First-principles data

With GGA-PBEsol, we obtain for FeRh2In [P4/mmm, #123] a lattice parameter a of 3.089 angstrom, a lattice parameter c of 6.125 angstrom, a crystal density of 10.69 g cm⁻³ and an average nearest-neighbor distance ⟨dNN⟩ of 2.632 angstrom.
With r2SCAN+D3(BJ), we obtain for C10Br8N2 [P21/c, #14] (under 2 GPa pressure) a lattice parameter a of 5.806 angstrom, a unit-cell parameter b of 10.31 angstrom, a lattice parameter c of 12.22 angstrom, a crystal density of 3.576 g cm⁻³, an average nearest-neighbor distance ⟨dNN⟩ of 1.578 angstrom and a shortest N nearest-neighbour distance of 1.174 angstrom.
With GGA-PBEsol, we obtain for Tl3AsS3 [R3m, #160] (+0.8% (0001) biaxial strain) a lattice parameter a of 9.522 angstrom, a lattice parameter c of 6.912 angstrom, a crystal density of 7.199 g cm⁻³, an average nearest-neighbor distance ⟨dNN⟩ of 2.587 angstrom, a shortest As nearest-neighbour distance of 2.270 angstrom and a largest As–ligand distance in the first coordination shell of 2.270 angstrom. Measurements on unstrained Tl3AsS3 (ellisite, R3m) find a = 9.571, c = 6.989 Å (hexagonal axes, X-ray diffraction) and a density of 7.1 g/cm³ (synthetic).
Calculations on YScGaN3 [Imm2, #44] (under 2.5 GPa pressure) with r²SCAN yield a lattice parameter a of 3.197 angstrom, a unit-cell parameter b of 4.670 angstrom, a lattice parameter c of 9.518 angstrom, a crystal density of 5.739 g cm⁻³, an average nearest-neighbor distance ⟨dNN⟩ of 2.194 angstrom and a shortest Ga nearest-neighbour distance of 2.122 angstrom.
Calculations on MnAu3Cu [C2/c, #15] with GGA-PBEsol yield a lattice parameter a of 4.680 angstrom, a unit-cell parameter b of 14.41 angstrom, a lattice parameter c of 4.681 angstrom, a crystal density of 15.38 g cm⁻³, an average nearest-neighbor distance ⟨dNN⟩ of 2.718 angstrom and a ∠(a, c) of the conventional cell of 103.9 deg.
Calculations on TaPt4S6Se4 [P3m1, #156] with r2SCAN+rVV10 yield a lattice parameter a of 3.578 angstrom, a crystal density of 8.024 g cm⁻³ and an average nearest-neighbor distance ⟨dNN⟩ of 2.450 angstrom.
With r²SCAN, we obtain for Sc4Mn2Fe2Si3Ge [Pm, #6] (-1.5% (010) biaxial strain) a lattice parameter a of 6.577 angstrom, a unit-cell parameter b of 3.874 angstrom, a lattice parameter c of 7.560 angstrom, a crystal density of 4.813 g cm⁻³, an average nearest-neighbor distance ⟨dNN⟩ of 2.560 angstrom and a shortest Ge nearest-neighbour distance of 2.514 angstrom.
Calculations on Ru2B3 [P63/mmc] (at 10 GPa) with r²SCAN yield a lattice parameter a of 2.875 angstrom, a lattice parameter c of 12.69 angstrom, a crystal density of 8.572 g cm⁻³, an average nearest-neighbor distance ⟨dNN⟩ of 2.033 angstrom, a shortest Ru nearest-neighbour distance of 2.166 angstrom and a largest Ru–ligand distance in the first coordination shell of 2.168 angstrom. Experimentally, Ru2B3 (hexagonal, P63/mmc) at ambient pressure has a = 2.905, c = 12.81 Å and a density of 8.32 g/cm³ (theoretical density from lattice).
With r²SCAN, we obtain for nickeline (NiAs) [P63/mmc, #194] a lattice parameter a of 3.602 angstrom, a lattice parameter c of 5.009 angstrom, a crystal density of 7.886 g cm⁻³, an average nearest-neighbor distance ⟨dNN⟩ of 2.427 angstrom, a shortest As nearest-neighbour distance of 2.427 angstrom and a largest As–ligand distance in the first coordination shell of 2.427 angstrom. Experiment gives it a = 3.62, c = 5.05 Å (NiAs type (B8)) and a density of 7.78 g/cm³ (nickeline, from specific gravity).
Calculations on EuNiSn3 [I4mm, #107] (-1.6% (001) biaxial strain) with GGA-PBEsol yield a lattice parameter a of 4.595 angstrom, a lattice parameter c of 10.78 angstrom, a crystal density of 8.267 g cm⁻³, an average nearest-neighbor distance ⟨dNN⟩ of 2.632 angstrom, a shortest Sn nearest-neighbour distance of 2.426 angstrom and a largest Sn–ligand distance in the first coordination shell of 2.497 angstrom.
Calculations on V6CrGe [Pm-3, #200] with r²SCAN yield a lattice parameter a of 4.707 angstrom, a crystal density of 6.850 g cm⁻³, an average nearest-neighbor distance ⟨dNN⟩ of 2.367 angstrom, a shortest Cr nearest-neighbour distance of 2.615 angstrom and a largest Cr–ligand distance in the first coordination shell of 2.615 angstrom.
With r²SCAN, we obtain for Mg3La3Pt2Pd [P-62m, #189] a lattice parameter a of 7.703 angstrom, a lattice parameter c of 4.140 angstrom, a crystal density of 7.698 g cm⁻³, an average nearest-neighbor distance ⟨dNN⟩ of 2.926 angstrom, a shortest Mg nearest-neighbour distance of 2.749 angstrom and a largest Mg–ligand distance in the first coordination shell of 3.488 angstrom.